{"formula": "Ru", "sg": "P63/mmc", "case": "randomly placed Mn atoms on Ru sites, 3.1 per 100 lattice sites, begun with parallel moments", "xc": "DFT-PBEsol", "D_calc [g/cc]": 12.6, "volumetric strain with respect to the ideal crystal with an equal number of sites (error bar of at least 0.5 percentage points) [%]": -0.7}
{"formula": "solid Fe(C10H16N)2 (C10H16N has SMILES CC(C)(C)NCc1ccc[cH-]1)", "case": "molecular crystal, space group P21, 2 formula units per primitive cell", "xc": "rev-vdW-DF2", "D_calc [g/cc]": 1.290, "lattice repeat distance along the unique axis [Å]": 7.421}
{"formula": "Cu", "sg": "Fm-3m", "case": "randomly distributed substitutional Ag on Cu sites, 5.8 per 100 lattice sites", "xc": "DFT-PBEsol", "D_calc [g/cc]": 9.42, "volumetric strain with respect to the ideal crystal with an equal number of sites (error bar of at least 0.5 percentage points) [%]": 3.4}
{"formula": "Al", "sg": "Fm-3m", "case": "randomly distributed substitutional Ru on Al sites, 5.8 per 100 lattice sites", "xc": "DFT-PBEsol", "D_calc [g/cc]": 3.31, "volumetric strain with respect to the ideal crystal with an equal number of sites (error bar of at least 0.5 percentage points) [%]": -3.2}
{"formula": "wurtzite GaN with Fe on 16.7% of the cation sites", "case": "stress-free, one quasi-random Ga40Fe8N48 cell", "xc": "r2SCAN+rVV10", "remark": "an electronic state is unsure", "density (ρ) [g/cc]": 5.935, "effective polar phonon frequency perpendicular to c [cm^-1]": 545, "effective polar phonon frequency along the c axis [cm^-1]": 520}